First-principles data

DD-r2SCANH predicts that C4Cl3CoO4Si [R3, rhombohedral] has a calculated electronic band gap of 7.45 eV.
optB88-vdW gives CaCu2O3 [Pmmn, orthorhombic] (+3% uniaxial deformation along [100]) a near-Fermi-level density of states (DOS, window half-width ≈ 0.4 eV) of 0.312 states/eV per atom, an energy difference ΔE with respect to the unstrained lattice of 5.016 meV per atom and a uniaxial stress (+ tensile, − compressive) of 4.139 GPa.
HSE06+D3(BJ) predicts that C13H9NSe [P212121, orthorhombic] (at p = 2 GPa) has a calculated E_g^dir of 3.080 eV.
GFN1-xTB (tight binding) gives 1T-niobium disulfide a volume per atom of 15.3 A^3/atom.